According to LAK on r2SCAN geometries, an In atom (with a share of the trapped electrons; neighbours O at 2.20, 2.26, 2.30 and 2.53 Å; nearest metal Zn at 2.80 Å; 2.45 Å from the defect) at interstitial H (charge -1; as a hydroxyl; nearest metals In at 2.4 Å, In at 2.7 Å, In at 2.7 Å, In at 2.8 Å and Zn at 2.8 Å) in amorphous indium zinc oxide with an atomic In:Zn ratio of 2:1 (remark: such values missed their lab check, which had only other elements; a learned potential made the glass; the structure isn't a minimum in HSE06; it may ionize in a larger cell; metals trap two of the electrons, and in HSE06 such forms are almost never as stable as charge +1) has a ¹¹⁵In C_Q of -335 MHz and an electric field gradient asymmetry parameter of 0.56.

At the LAK on r2SCAN geometries level, an In atom (bonded to 6 O at 2.10 to 2.33 Å) in amorphous indium gallium oxide with an atomic In:Ga ratio of 2:1 (quenched structure 4, no defects) (remark: such values missed their lab check, which had only other elements; a learned potential made the glass) shows a ¹¹⁵In C_Q of -147 MHz.